Computed values

- O vacancy with added H near the interface of Al₂O₃ on GaAs(001) terminated by Ga, 0.1 Å into the amorphous Al2O3 from interface 1, the upper cation-terminated (001) face of GaAs against Al2O3: TASK (remark: one site in one model; includes a wider rearrangement of the stack; its depth differs with its charge; the same calculation in HSE06 missed its lab check) ε(+3/+1) − E_VBM, GaAs 0.50 eV
- Ga-on-As substitution close to the HfO₂/GaAs(110) heterointerface, 3.1 Å into the GaAs from interface 1, the upper (110) face of GaAs against HfO₂, site bonded to 4 Ga: HISS (remark: one site in one model; a metastable level in HSE06; includes a wider rearrangement of the stack; not converged with the cell's size; the same calculation in HSE06 missed its lab check) ε(+2/+1) − E_VBM, GaAs 0.37 eV